Computed values

With DFT-r2SCAN, we obtain for La4PtGa12 (Im-3m) a shortest Pt–Ga bond length of 2.65 Å, a nearest-neighbour Ga–Ga distance of 2.85 Å and a shortest La–Ga bond length of 3.14 Å.
Calculations on LaSc2Ag2In2 (R-3m) with DFT-r2SCAN yield a mean La Bader volume of 27.2 Å^3, a mean Sc Bader volume of 12.9 Å^3, a mean Ag Bader volume of 26.1 Å^3 and a mean In Bader volume of 32.4 Å^3.
Calculations on SrPt2B2C (I4/mmm) with DFT-r2SCAN yield a bandgap calculated with spin–orbit coupling (SOC) of 0.00 eV.
With r2SCAN+rVV10, we obtain for Cu2MgSiTe3S (Cm) an electron m* at 17° relative to the a axis of 0.31 mₑ, an electron effective mass along the b axis of 0.41 mₑ and a conduction-band effective mass at 17° from the normal to the (001) plane of 0.52 mₑ.
With r2SCAN+U, we obtain for Co3Nb(PO4)4 (Pm) a magnetic moment per atom of 0.00 μ_B/atom.
Calculations on Rb2YGaCl6 (R-3) with r2SCAN+rVV10 yield a mean Bader charge on rubidium atoms of 0.89 e, a mean Bader charge on yttrium atoms of 2.16 e, a mean Bader charge on gallium atoms of 0.76 e and a mean Bader charge on chlorine atoms of -0.78 e.
With DFT-r2SCAN, we obtain for Bi3MnS6 (P21/m) an atomic volume of 24.7 A^3/atom.
With DFT-r2SCAN, we obtain for Y8PtP3Se4 (R-3m) a mean Y Bader volume of 15.5 Å^3, a mean Pt Bader volume of 34.1 Å^3, a mean P Bader volume of 30.9 Å^3 and a mean Se Bader volume of 32.2 Å^3.